Mn2GeO5 in No. 9
functional: r2SCAN+U+rVV10
largest atomic moment: 3.37 μB
magnetisation: 1.16 T
lead of parallel spins over the best other order: 2 meV per magnetic atom

Fe-Ir compound Fe2Ir in No. 63
functional: DFT (r2SCAN)
largest atomic moment: 3.21 μB
magnetisation: 2.09 T
size of the spin polarisation at Fermi level: 31 %
lead of parallel spins over the best other order: 76 meV per magnetic atom

Ba2Ag2NiO2S2 in No. 139
functional: DFT (r2SCAN)
largest atomic moment: 1.54 μB
magnetisation: 0.00 T

dirubidium chromium tetrachloride in No. 64
functional: DFT-PBE
largest atomic moment: 3.40 μB
magnetisation: 0.22 T
lead of parallel spins over the best other order: 0.0 meV per magnetic atom
measured: Rb2CrCl4 (K2NiF4 type, I4/mmm): ordered moment 3.8 μB (for Cr, 4.3 K, neutron scattering); Rb2CrCl4 (phase not stated): saturation magnetisation 0.227 T

CsFeSi2O6 in No. 43
functional: DFT-PBE
largest atomic moment: 3.58 μB
magnetisation: 0.00 T
lead of parallel spins over the best other order: -26 meV per magnetic atom

Ca2CrRuO6 (calcium chromium ruthenium oxide) in No. 14
functional: r2SCAN+rVV10
largest atomic moment: 2.15 μB
magnetisation: 0.00 T
lead of parallel spins over the best other order: -212 meV per magnetic atom

CsOsTeO6 in No. 115
functional: r2SCAN+rVV10
largest atomic moment: 0.94 μB
magnetisation: 0.00 T
lead of parallel spins over the best other order: -168 meV per magnetic atom

V-Pt compound V2Pt in No. 139
functional: DFT (r2SCAN)
largest atomic moment: 0.69 μB
magnetisation: 0.00 T
size of the spin polarisation at Fermi level: 0.0 %
lead of parallel spins over the best other order: -1 meV per magnetic atom

RbRuBrF5 in Amm2
functional: r2SCAN+rVV10
largest atomic moment: 1.56 μB
magnetisation: 0.00 T
lead of parallel spins over the best other order: -8 meV per magnetic atom

Cs2TcF7 (cesium technetium fluoride) in No. 129
functional: DFT (r2SCAN)
largest atomic moment: 1.05 μB
magnetisation: 0.00 T
lead of parallel spins over the best other order: -1 meV per magnetic atom

YCo2As2 (yttrium cobalt arsenide) in No. 139
functional: DFT-PBE
largest atomic moment: 0.75 μB
magnetisation: 0.22 T
size of the spin polarisation at Fermi level: 1 %
lead of parallel spins over the best other order: 3 meV per magnetic atom

Ca-Mn-Ni compound Ca2MnNi6 in No. 44
functional: DFT (r2SCAN)
largest atomic moment: 4.19 μB
magnetisation: 0.62 T
size of the spin polarisation at Fermi level: 67 %
lead of parallel spins over the best other order: 27.2 meV per magnetic atom

Mn2VPN4 in P21
functional: DFT (r2SCAN)
remark: the magnetic order is undecided
largest atomic moment: 3.74 μB
magnetisation: 0.00 T
lead of parallel spins over the best other order: -86 meV per magnetic atom

MgV8O9 (magnesium vanadium oxide) in No. 12
functional: DFT (r2SCAN)
largest atomic moment: 2.09 μB
magnetisation: 0.00 T
lead of parallel spins over the best other order: -413.7 meV per magnetic atom

LiCrVO3 in C2/m
functional: r2SCAN+U
remark: the magnetic order is undecided
largest atomic moment: 2.39 μB
magnetisation: 0.00 T
lead of parallel spins over the best other order: -181 meV per magnetic atom

KRhO3 in Pm-3m
functional: DFT (r2SCAN)
largest atomic moment: 1.03 μB
magnetisation: 0.45 T
size of the spin polarisation at Fermi level: 62 %
lead of parallel spins over the best other order: 22 meV per magnetic atom